{"compound": "tistarite (Ti2O3)", "system": "Cr-for-Ti substitution (Cr_Ti), x_Cr = 12.5%", "method": "r²SCAN", "remark": "doubtful: the cells may be in different spin or electronic states, so their differences needn't come from the stated change", "average DOS within approximately ±0.4 eV of the Fermi level [states/eV per atom]": 0.434}
{"compound": "CrS2", "space_group": "R3m", "system": "sheet, 4 layers", "method": "r²SCAN+D3(BJ)", "calculated band gap [eV]": 0.50}
{"compound": "Al5Sb3Te3", "space_group": "Pmm2", "system": "neutral Te-on-Sb antisite defect (Te_Sb) (site 2 of 2), 44-atom cell, μi = μi(pure element)", "method": "PBEsol+D3(BJ)", "remark": "doubtful: it includes the strain energy of another functional's geometry", "defect formation energy [eV]": 0.48}
{"compound": "manganese platinum germanide (Mn2PtGe)", "space_group": "P4/mmm", "system": "In-for-Ge substitution (In_Ge), 1 out of 8", "method": "optPBE-vdW", "remark": "doubtful: it includes the strain energy of another functional's geometry", "ΔE_sub [eV]": 0.43}
{"compound": "MnSe", "space_group": "P63/mmc", "system": "(11-20) surface, 9.4 Å film", "method": "PBEsol", "remark": "not the ground state", "average DOS within approximately ±0.4 eV of the Fermi level [states/eV per atom]": 0.823, "near-EF spin polarization [%]": -12.69, "max. atomic spin moment ms [μB]": 3.671}
{"compound": "intermetallic Ba2CaAu", "space_group": "P4/mmm", "method": "TM", "average DOS within approximately ±0.4 eV of the Fermi level [states/eV per atom]": 1.059}
{"compound": "Zr3Ni2Si4", "space_group": "C2/m", "method": "HSE06", "average DOS within approximately ±0.4 eV of the Fermi level [states/eV per atom]": 0.290}
{"compound": "Cd5S3SeTe", "space_group": "Imm2", "system": "(010) face, film 8.5 angstroms in thickness", "method": "r²SCAN+D3(BJ)-ATM", "CBM depth below vacuum [eV]": 4.11}
{"compound": "titanium niobium vanadium silicide (Ti2NbVSi4)", "space_group": "Pmmm", "method": "rMS-RPBEl", "average DOS within approximately ±0.4 eV of the Fermi level [states/eV per atom]": 0.543}
{"compound": "NbPtGe", "space_group": "Pnma", "system": "(001) surface, 3.7 Å film", "method": "optB88-vdW", "average DOS within approximately ±0.2 eV of the Fermi level [states/eV per atom]": 0.812}
{"compound": "scandium copper sulfide (Sc2CuS)", "system": "(110)-oriented film, thickness: approx. 10 Å, indexing: ordered cell, substitution: Lu for outermost Sc", "method": "PBEsol", "average DOS within approximately ±0.2 eV of the Fermi level [states/eV per atom]": 0.731}
{"compound": "strontium sulfide (Sr4S3)", "space_group": "R-3m", "system": "(10-11) face, film 7.3 angstroms in thickness", "method": "PET-MAD-S 1.6 (machine-learned potential)", "γ_surf [J m⁻²]": 0.88}